Ni4AuCuSn2 (#166), Fe-on-Ni substitution (next to 3 Au, 1 Cu, 6 Ni and 4 Sn), substituted fraction x = 1/16
functional: GGA-PBEsol
density of states within about 0.4 eV of the Fermi level: 0.575 states/eV per atom
spin polarisation near the Fermi level: -9.40 %
net spin moment of the cell: 2.513 μB
largest spin moment on one atom: 2.157 μB

SiO2, (001)-oriented film, ~9 Å thick, outermost O replaced by S
functional: MS2
electron affinity: 4.0 eV

anhydrite (CaSO4), (100) face, thickness t = 3.5 Å
functional: LDA
ionization energy: 7.4 eV

ZnSe, (110) film, about 10 Å thick, with S for the outermost Se
functional: GGA-PBEsol
electron affinity: 4.0 eV

(001) ZrTiO4 surface (#88), thickness t = 10.4 Å
functional: GGA-PBE
remark: doubtful: it includes the strain energy of another functional's geometry
surface energy: 0.8 J/m2

(11-20) Rb2PdC2 surface (#164), thickness t = 10.9 Å
functional: LDA
electron affinity: 1.5 eV

Ga3Al4P7 (R3m), Sn substituting for P (site 4 of 7), 14.3% Sn
functional: GGA-PBEsol
calculated gap between filled and empty levels: 0.000 eV

(110) TaAl surface (#123), thickness t = 7.9 Å
functional: GGA-PBEsol
work function: 4.2 eV

(010) orthorhombic PdS2 surface, thickness t = 8.4 Å
functional: GGA-PBE
ionization energy: 4.9 eV

zinc-blende SnC
functional: PBE+D3(BJ)
volume: 16 Å³/atom

(11-20) TiRh surface (#166), thickness t = 5.9 Å
functional: GGA-PBEsol
density of states within about 0.2 eV of the Fermi level: 1.038 states/eV per atom

Si2GeC (#115)
functional: GGA-PBEsol
volume: 15 Å³/atom

(001) InCl surface (#63), thickness t = 20.3 Å
functional: r²SCAN
ionization energy: 5.0 eV

Te-I, substitutional As, substituted fraction x = 1/27
functional: PBE+D3(BJ)
mean distance from the doped site to its 2 nearest neighbours: 2.710 Å

ZnO (#44), N-on-O substitution, 12.5% N doping, -4.5% biaxial strain in the (110) plane
functional: GGA-PBE
remark: doubtful: the moment doesn't fit the electron count, so bands are partly filled on this k-mesh
net spin moment of the cell: 0.508 μB
largest spin moment on one atom: 0.093 μB

In2SSe (#8)
functional: PET-MAD-S 1.6+D3(BJ) (machine-learned potential)
volume: 28 Å³/atom

Ga2PAs (#6)
functional: MACE-MPA-0 (machine-learned potential)
volume: 22 Å³/atom

Ga4TeS3Se2 (#1)
functional: GGA-PBEsol
hole mass (harmonic mean over directions): 0.366 m_e
energy of mixing from Ga2S2Se and Ga2Te2Se in the Cc structure: 18.79 meV/atom

Sc2GaAlO6 (#146)
functional: GGA-PBE
remark: doubtful
hole mass (harmonic mean over directions): 2.495 m_e

(100) B31 NiSi surface, thickness t = 7.7 Å
functional: GGA-PBEsol
work function: 4.9 eV
lab value: NiSi (Pnma): work function = 4.84 eV

(100) CoAuSi2 surface (#31), thickness t = 7.0 Å
functional: GGA-PBE
work function: 4.8 eV

WAsBr (#6)
functional: rev-vdW-DF2
volume: 21 Å³/atom

(11-20) BAlAsSb surface (#156), thickness t = 3.8 Å
functional: GGA-PBEsol
ionization energy: 5.1 eV

InW (#221)
functional: GGA-PBE
density of states within about 0.4 eV of the Fermi level: 0.966 states/eV per atom
energy of mixing from W and In in the Im-3m structure: 971.2 meV/atom

Ni4Pt2Si3 (#38)
functional: r²SCAN
volume: 12 Å³/atom

Hf2Zr2WC5 (#166)
functional: GGA-PBE
remark: doubtful: it includes the strain energy of another functional's geometry
energy of formation: -0.8 eV/atom

TiPb2S6 (#164), N-on-S substitution (site 1 of 3), 16.7% N substitution
functional: GGA-PBE
remark: doubtful: the moment doesn't fit the electron count, so bands are partly filled on this k-mesh
net spin moment of the cell: 0.891 μB
largest spin moment on one atom: 0.414 μB

Na3LiC2O6 (#8)
functional: HSE06@PBE
calculated band gap: 5.6 eV

WMoSeTe3 (#156), neutral O interstitial, 24 atoms per supercell
functional: PBE0@PBE
calculated widest gap near the Fermi level: 1.147 eV
calculated gap between filled and empty levels: 1.147 eV

Li2HfWO6 (R3), Ni substituting for Li (3-fold site), 1 in 8
functional: GGA-PBE
calculated widest gap near the Fermi level: 1.313 eV
calculated gap between filled and empty levels: 0.000 eV

MgZnSn2O6 (#146), Bi-on-Zn substitution, substituted fraction x = 1/4
functional: SevenNet-l3i5 (machine-learned potential)
substitution energy: 2.0 eV

Mo (Im-3m), (001) surface, 12.6 Å film
functional: GGA-PBEsol
work function: 3.9 eV
lab value: work function = 4.5 eV (single crystal, (001) face, thermionic emission)